Calculated properties

Task: estimate the r²SCAN result for the (110) surface of tetragonal Li4SrO (lithium strontium oxide) (space group P4/nmm, tetragonal) (remark: on (110), N next to Sr, H to O).
Answer: energy of NH3's fragments side by side in r2SCAN -0.11 eV

Q: What does r²SCAN give for the rhombohedral Be2Al3As3Te2(11-20) surface (space group R3m, rhombohedral) (remark: on (11−20), N next to Al, H to As)?
A: The energy of NH3's fragments side by side in r2SCAN is -0.94 eV and the transition-state energy for splitting NH3 in r2SCAN is -0.73 eV.

Q: What does r²SCAN give for the (10-1) surface of triclinic Fe3Al3Si2 (iron aluminum silicide) (space group P-1, triclinic) (remark: on (10−1), N next to Al, H to Fe)?
A: The energy of NH3's fragments side by side in r2SCAN is -1.06 eV.

Q: What does r²SCAN give for the cubic Co-Hf-Ga compound Co2HfGa(110) surface (space group Fm-3m, cubic) (remark: on (110), next to Co and Hf)?
A: The energy of NH3's fragments side by side in r2SCAN is -1.97 eV.

Task: estimate the r²SCAN result for the monoclinic Ba2CBi(010) surface (space group Cc, monoclinic) (remark: on (010), N next to Ba, H to C).
Answer: energy of NH3's fragments side by side in r2SCAN -0.37 eV

Q: What does r²SCAN give for the monoclinic CaYHf8C3N7(113) surface (space group P2/m, monoclinic) (remark: on (113), N next to Ca and Y, H to N)?
A: The energy of NH3's fragments side by side in r2SCAN is -1.07 eV.

Q: What does r²SCAN give for the rhombohedral HfTi2TaC3N(01-18) surface (space group R3m, rhombohedral) (remark: on the second side of (01−18), N next to Hf, H to C)?
A: The energy of NH3's fragments side by side in r2SCAN is -0.95 eV.

Task: estimate the r²SCAN result for the (0001) surface of hexagonal Sr3Yb2As3 (strontium ytterbium arsenide) (space group P63/mcm, hexagonal) (remark: on (0001), N next to Sr and Yb, H to As).
Answer: energy of NH3's fragments side by side in r2SCAN -0.79 eV

Q: What does r²SCAN give for the orthorhombic dicalcium cuprate(001) surface (space group Immm, orthorhombic) (remark: on (001), nearest to Ca and O)?
A: The energy of NH3's fragments side by side in r2SCAN is -0.17 eV.

Task: estimate the r²SCAN result for the (100) surface of monoclinic Ba3SrSi2 (barium strontium silicide) (space group P21/m, monoclinic) (remark: on (100), N next to Ba and Sr, H to Ba and Si).
Answer: energy of NH3's fragments side by side in r2SCAN -1.34 eV

Task: estimate the r²SCAN result for the (201) surface of orthorhombic Mn4N3 (manganese nitride) (space group Cmmm, orthorhombic) (remark: on (201), next to Mn).
Answer: energy of NH3's fragments side by side in r2SCAN 0.13 eV

Q: What does r²SCAN give for the (10-1) surface of monoclinic Ti5TaC6 (titanium tantalum carbide) (space group C2/m, monoclinic) (remark: on (10−1), N next to Ti, H to C)?
A: The energy of NH3's fragments side by side in r2SCAN is 0.10 eV.

Task: estimate the r²SCAN result for the (001) surface of tetragonal CoSc5S4 (cobalt scandium sulfide) (space group I4/m, tetragonal) (remark: on (001), next to Co and Sc).
Answer: energy of NH3's fragments side by side in r2SCAN -2.37 eV

Q: What does r²SCAN give for the (131) surface of Ca2UN3 (space group C2/m) (remark: on (131), N next to Ca, H to N)?
A: The energy of NH3's fragments side by side in r2SCAN is 2.10 eV.

Q: What does r²SCAN give for the monoclinic HfNb4C3NH(010) surface (space group Cm, monoclinic) (remark: on (010), N next to Hf and Nb, H to C)?
A: The energy of NH3's fragments side by side in r2SCAN is -0.60 eV.

Task: estimate the r²SCAN result for the (31-2) surface of Nd5NSe4 (space group C2/m) (remark: on (31−2), N next to Nd, H to N).
Answer: energy of NH3's fragments side by side in r2SCAN -0.93 eV